Simulation summary

Within r2SCAN meta-GGA, an O₂Si≡Si• centre near the SiO2/Si(110) interface (1.4 Å into the amorphous SiO2 from interface 1, total charge 0, reaction: Si-F + H2O → Si-OH + HF) (remark: one path at one site in one model; not checked against measurements) is found to have an energy of the initial state relative to the neutral passivated site alone and H2O in the gas of -0.42 eV.